CdHgSe2 in P3m1 | PET-MAD-S 1.6 (machine-learned potential) | volume 29 Å³ per atom
Sn3GeTe8 in P2/m | PBE+D3 | formation energy -0.1 eV per atom
trigonal GaAlPAs in No. 156, -1% (0001) biaxial strain | PBEsol | lowest optical phonon at the zone centre (negative if imaginary) 50.32 cm⁻¹
MgZn5O6 in Cm, +2.4% uniaxial strain along [100], other dimensions held | LDA | calculated smallest direct gap 0.939 eV